Calculated properties

Ti5Ge3 (P6_3/mcm) was studied in HSE06+D3, where its a equals 7.394 Å and its c-axis lattice parameter equals 5.069 Å. Experiment gives Ti5Ge3 (P63/mcm) a = 7.54, c = 5.22 Å (D8_8).

B2 LuIr was studied in PBE, where its a equals 3.360 Å. Experimentally, it has a = 3.33 Å (CsCl type).